When TiNiSi-type MnCoGe (at 600 K) is calculated with r²SCAN, the median free path (heat carriers) is 8.7 nm, the median speed (heat carriers) is 2.4 km/s and the median lifetime (heat carriers) is 3.5 ps.

We ran r²SCAN on ErCo₂B₂ (I4/mmm) and found that its superconducting temperature at other mu star without 4f moments (0.10) is 0.00 K and its superconducting temperature at other mu star without 4f moments (0.16) is 0.00 K.

When La₂Ta₃O₈S₂ (Pnnm) (at 300 K) is calculated with r²SCAN, the lattice thermal conductivity is 4.4 W/(m K), the isotopically pure lattice thermal conductivity is 4.5 W/(m K), the lattice thermal conductivity in 100 nm grains is 3.0 W/(m K), the lattice thermal diffusivity is 2.0 mm²/s, the isochoric heat capacity is 2.23 MJ/(m³ K) and the heat capacity weighted anharmonic linewidth percent of frequency is 2.0.

We ran r²SCAN on X1-La₂SiO₅ (at 300 K) and found that its frequency below which heat is carried (50%) is 45 cm-1 and its frequency below which heat is carried (90%) is 241 cm-1.